DFT results

When near-interface O interstitial in the m-HfO2(001)/a-SiO2 stack (site in a-SiO2 at 5.5 Å from interface no. 1, bound to 1 O in the +2 state and to 2 Si in the -2 state) is calculated with DFT-HSE06 (remark: one site in one model; shallow levels aren't counted; includes a wider rearrangement of the stack; the defect moves or rebonds away from this site; its depth differs with its charge), the lowest-energy charge state with the Fermi level at the valence-band maximum of monoclinic HfO2 is 2 e and the stable q for EF = CBM of monoclinic HfO2 is -2 e.